DFT results

With harmonic transition-state theory on optB88-vdW//rev-vdW-DF2, we obtain for the reaction Ir(MeCp)(cod)* → Ir(cyclo[C(CH2)CHCHCHCH])(cod)* + H* on Ir(211) precovered with 5.5 H per nm² (1.82 nm² cell, cod: 1,5-cyclooctadiene) (remark: the same calculation in rev-vdW-DF2 missed its lab check on clean surfaces' barriers; the barrier may be far too high, as the path may not begin at the reactant's lowest pose; any barrier to entering the layer is left out; may be too fast, as any rise to the separated fragments isn't counted) a decadic logarithm of the reactive sticking coefficient at 300 °C in the absence of blocking by the layer of 0.0.